Calculations on AlB₅N₆ (space group P6̄2m, no. 189) (under 1.5 GPa pressure) with HSE06@PBE yield a calculated direct gap Eg,dir of 5.272 eV.